According to r²SCAN, the (100) surface of NbVN2 (Imm2) (5.7 Å film) (remark: doubtful) has a VBM depth below vacuum of 3.99 eV.

According to r²SCAN, a Sc-on-Ti substitution (12-fold site) in TiW (R3, rhombohedral) (1 in 16) has a ΔE_sub of 0.79 eV.

According to r²SCAN+SOC, HfTi3C2As2 (P3m1) has a N(E) within ~0.4 eV of EF of 0.527 states/eV per atom.

According to HSE06, W2Nb2VCr3C6 (Pm) has a V/N of 10.2 Å3/atom.

At the vdW-DF-C09 level, the (11-20) surface of RbLi2InCl6 (R-3) (12.7 Å film) shows a theoretical E_gap of 3.26 eV.

At the PBEsol level, GaAlNAs(100) (Pmn2₁, orthorhombic) (13.9 Å film) shows a VBM depth below vacuum of 4.84 eV.

According to r²SCAN+SOC, a slab model of the (110) surface of YbIr (about 12 Å thick, with Co for the outermost Ir) (remark: doubtful) has a workfunction of 2.60 eV.

At the OFR2 level, Rb₂CaCl₂I₂ (I4/mmm, tetragonal) (remark: doubtful: it includes the strain energy of another functional's geometry) shows a formation energy from the elements of -2.09 eV per atom.

At the GW (G0W0@PBEsol) level, ordered CdSe₀.₂₅Te₀.₇₅ (Pc, monoclinic) shows a theoretical max. energy gap near EF of 1.005 eV and a theoretical HOMO-LUMO gap of 1.005 eV.

At the r²SCAN level, a 2D sheet of 2H-CdI₂ (2 layers) shows a VBM depth below vacuum of 6.60 eV.

According to r²SCAN, the neutral B vacancy (site 3 of 8) in Co₇NiB₈ (Pm, monoclinic) (32-atom cell) has a mean outward relaxation of the nearest neighbours around the defect of -0.007 Å and a largest atomic shift in the host crystal of 0.099 Å.

At the PBEsol+DMFT level, Ti₆Pb₂O (P3̄m1, trigonal) shows a long-time d-shell moment in the paramagnet (maximum over sites) of 0.310 μ_B, a maximum equal-time d-shell moment of 1.676 μ_B and a ratio of the quasiparticle effective mass to the band mass of 1.377.

At the r²SCAN+SOC level, Au₂Sb (P6₃/mmc, hexagonal) shows a V/N of 21.7 Å3/atom.

According to LDA, a Rh-on-Ni substitution in TiCoNiCu (F4̄3m, cubic) (1 in 8) has a N(E) within ~0.4 eV of EF of 0.591 states/eV per atom.

According to PET-MAD-S 1.6+D3(BJ) (machine-learned potential), the (110) surface of RuSn (Pm-3m) (4.5 Å film) has a γ_surf of 1.63 J m⁻².

At the PBEsol level, a Zr-on-Sn substitution in Sn₂TiO₄ (P4₂/mbc, tetragonal) (1 in 8) (remark: doubtful: the moment doesn't fit the electron count, so bands are partly filled on this k-mesh) shows a total spin magnetic moment of the cell of 1 μ_B and a largest atomic spin magnetic moment of 0.143 μ_B.

At the PBEsol level, a neutral Hf self-interstitial in Hf₃GeN₂ (P6₃/mmc, hexagonal) (48-atom cell) shows a N(E) within ~0.4 eV of EF of 0.334 states/eV per atom.

According to r²SCAN+SOC, a neutral Pd-on-Sn antisite (site 5 of 5) in PdAu2Cu4Sn5 (P3m1) (36-atom cell) has a N(E) within ~0.4 eV of EF of 0.395 states/eV per atom.

At the r²SCAN level, CaMn₂NP(100) (Cmcm, orthorhombic) (3.6 Å film) shows a net magnetization of 1.72 μB per atom.

At the PBEsol level, TaVPd₂ (P4mm, tetragonal) shows a net magnetization of 0.03 μB per atom.

At the HSE06 level, a Ti-on-Zr substitution in WC-type ZrTe (1 in 18) shows a N(E) within ~0.4 eV of EF of 0.153 states/eV per atom.

According to r²SCAN+SOC, a Ta-on-Sc substitution in Sc₂TiNbGe₂ (P4̄m2, tetragonal) (1 in 8) has a ΔE_sub of 1.25 eV.

At the SOGGA11 level, a Zr-on-Ca substitution in CaAg₂In₂ (Fmmm, orthorhombic) (1 in 6) shows a N(E) within ~0.4 eV of EF of 0.429 states/eV per atom.

At the r²SCAN level, the (110) surface of MnAgZn (P4/nmm) (7.9 Å film) shows a N(E) within ~0.2 eV of EF of 0.780 states/eV per atom.

At the PBEsol level, ordered RbMg₀.₅Cd₀.₅F₃(110) (Fm3̄m, cubic) (11.9 Å film) shows a VBM depth below vacuum of 7.00 eV.

At the PBEsol level, a Bi-on-Te substitution (next to 1 Cd and 3 Zn) in Cd₃Zn₄S₃Te₄ (R3m, rhombohedral) (1 in 12) (remark: doubtful: it relaxed to a cell whose proportions differ from the given one's by over 8%) shows a theoretical HOMO-LUMO gap of 0.000 eV.

According to HSE06, NbRuAu(100) (Cmcm, orthorhombic) (9.2 Å film) has a theoretical E_gap of 0.00 eV.

At the HSE06+D3 level, a 2D sheet of As₂S₂Se (P2₁/c, monoclinic) (2 layers) shows an avg. NN distance rNN of 2.277 Å, a vertical distance between the top and bottom atoms of 8.100 Å and an average layer-to-layer distance of 4.702 Å.

According to PET-MAD-S 1.6 (machine-learned potential), ScSeS (C2/m, monoclinic) has a V/N of 22.6 Å3/atom.

According to PBEsol, CsPO₂H₂(001) (Pnma, orthorhombic) (11.9 Å film) has a VBM depth below vacuum of 5.41 eV.

At the r²SCAN level, ordered YSc₁.₅Ga₀.₅N₃ (C2/m, monoclinic) shows a V/N of 12.3 Å3/atom.

At the r²SCAN+rVV10 level, Ba₃YSb₃ (C2/c, monoclinic) shows a theoretical max. energy gap near EF of 0.539 eV and a theoretical HOMO-LUMO gap of 0.539 eV.